CF₄ phase II, +1.5% (001) biaxial strain
functional: GW (G0W0@r2SCAN)
theoretical band gap: 14.60 eV

triclinic C₁₆H₁₀HgN₄O₂ [P-1]
functional: rVV10
hole mass (harmonic mean over directions): 1.653 m_e

hexagonal PtNi₄In [P-6m2]
functional: r²SCAN
magnetic moment: 0.19 μB/atom

rhombohedral KClF₆ [R-3m]
functional: BEEF-vdW
formation energy: -1.25 eV/atom

monoclinic Y₄CNS₂ [P2/m], -0.8% (001) biaxial strain
functional: r²SCAN
theoretical band gap: 0.00 eV

PbSnZnSe3 [P21/m]
functional: r²SCAN
electron effective mass: 0.27 m_e

orthorhombic As₃InS₆ [Cmc2₁]
functional: PET-MAD-S 1.6 (machine-learned potential)
lowest optical phonon at the zone centre (negative if imaginary): 26.36 cm⁻¹

cubic BN
functional: LDA
electron effective mass: 0.38 m_e

BiN9 [R-3]
functional: rev-vdW-DF2
volume: 13.9 Å³/atom

orthorhombic Y₂NiPdAs₂ [Pmc2₁], ε_[010] = -0.8%, uniaxial
functional: r²SCAN
theoretical band gap: 0.00 eV

orthorhombic Sr₇In₃O₂ [Cmmm], ε_[100] = -1%, uniaxial
functional: r²SCAN
longest distance from In to its first shell of neighbours: 3.822 Å
mean transverse strain: 0.276 %

tetragonal Ta₄VCr₅ [P4/mmm]
functional: r²SCAN
density of states within about 0.2 eV of the Fermi level: 1.009 states/eV per atom

trigonal Hf₃Ta₂CrN₆ [P3m1]
functional: sX-LDA
magnetic moment: 0.22 μB/atom

tetragonal SrPtSn₂Ge [I4mm]
functional: HISS
remark: without LO-TO splitting
highest zone-center phonon: 230 cm-1

monoclinic Ca₄SbBr₅ [C2/m], ε_[010] = +3%, uniaxial
functional: rSCAN
theoretical band gap: 1.91 eV

trigonal NiAu₅Ga₂Bi₂ [P3m1]
functional: PBEsol+DMFT
largest lasting moment of a d shell in the paramagnet: 0.074 μB
largest instantaneous moment of a d shell: 0.956 μB
mass enhancement of the quasiparticles: 1.096